Calculated properties

3C-SiC, Ti dopant on a C site (TiC), charge state +1, 1 unpaired electron, off-center Ti, resembling a vacancy-interstitial pair, phonon-carrier scattering neglected by r2SCAN + T-matrix and Boltzmann transport (remark: this method missed its lab check on dopants that give free carriers; the defect's scattering is probably a little low; leaves out scattering by the defect's spin or reorientation; may not be converged in the phonon mesh) -> kL (300 K, defect conc. 1e17 cm⁻³) 502 W/m·K, lattice thermal conductivity (LTC) with 1 × 10^18 defects/cm^3 at T = 300 K 479 W/m·K, κ_lat(300 K) at a defect concentration of 1×10¹⁹ cm⁻³ 364 W/m·K, κ_latt(300 K) at a defect concentration of 1×10²⁰ cm⁻³ 191 W/m·K
AlN, Ir dopant on an Al site (IrAl), 1 × 10^20 defects per cm^3, each with charge -1 and 3 unpaired electrons, no scattering by free carriers, mean over crystal directions by r2SCAN + T-matrix and Boltzmann transport (remark: this method missed its lab check on dopants that give free carriers; the defect's scattering is probably a little low; leaves out scattering by the defect's spin or reorientation) -> κph at 300 K for a 20 nm phonon-boundary scattering length 28.3 W/m·K, κph at 300 K for a 100 nm phonon-boundary scattering length 58.2 W/m·K, κph at 300 K for a 1000 nm phonon-boundary scattering length 88.1 W/m·K